First-principles data

Compound, Case, Method, Shortest Mo–O bond length [Å], Longest Mo–O bond length [Å], Shortest Mo–Mo bond length [Å], Longest Mo–Mo bond [Å], Surface–adsorbate Mo–N bond length [Å]
Mo(110) slab with a p(2×1) array of O adatoms in threefold-coordinated hollows (½ monolayer), "surface Mo atom (bonded to 2 O and 10 Mo, and to N of the adsorbate; 1.1 Å below the adsorbate-free surface's top heavy atom) beside intact adsorbed benzotriazole, adsorbed at a surface density of 0.89 × 10¹⁴ per cm²", r2SCAN+rVV10, 2.05, 2.09, 2.64, 3.18, 2.23